First-principles data

At the DFT-HSE06 level, rhombohedral Co3Ga2Al2 [R-3m] shows a calculated band gap of 0.00 eV. At the r²SCAN+D3(BJ)-ATM level, a neutral Sr vacancy (next to 3 Ag and 2 Pd) in Sr7Pd2Ag2 [Imm2] (33-atom cell, from the pure elements) (remark: doubtful: a label or description may not fit the structure that was computed) shows a formation energy of 1.27 eV. At the DFT-PBEsol level, a neutral Sc vacancy (site 3 of 3) in Sc2GeO5 [C2/c] (48-atom cell, from the pure elements) shows a formation energy of 14.90 eV. According to DFT-HSE06, a neutral vacant Mg site in tetragonal Mg2Sc3Hf [P4/mmm] (24-atom cell, from the pure elements) (remark: doubtful: it includes the strain energy of another functional's geometry) has a formation energy of 1.93 eV. According to vdW-DF, the (010) surface plane of monoclinic NbVO5 [P21/m] (7.4 Å film) has an electron affinity of 4.86 eV. According to DFT-PBEsol, rhombohedral PtAgCu5Al [R3m] has a density of states within about 0.2 eV of the Fermi level of 0.354 states/eV per atom, an elastic constant C11 of 264.9 GPa, an elastic constant C12 of 128.2 GPa, an elastic constant C13 of 102.9 GPa, an elastic constant C33 of 278.8 GPa and an elastic constant C44 of 29.26 GPa. According to mBEEF, rhombohedral Sc7AlN8 [R-3m] has a formation energy of -1.98 eV/atom. At the HSE12s level, Y2PtCu4Ga3 [P-4m2] shows a density of states within about 0.4 eV of the Fermi level of 0.429 states/eV per atom. According to r²SCAN+rVV10, cubic Ag4TaNb3O12 [Im-3m] has a mean electron effective mass of 0.42 m_e. At the DFT-PBEsol level, the (10-10) surface plane of trigonal PdNiIn3 [P-3m1] (7.7 Å film) shows a calculated band gap of 0.00 eV. At the DFT-PBEsol level, the (010) surface plane of monoclinic TiWNi2Si2 [P21/m] (7.2 Å film) shows a density of states within about 0.2 eV of the Fermi level of 0.894 states/eV per atom. According to DFT-PBEsol, a neutral vacant Cu site in trigonal K2CuIrH6 [P-3m1] (60-atom cell) has a net spin moment of the cell of 1 μB and a largest spin moment on one atom of 0.254 μB.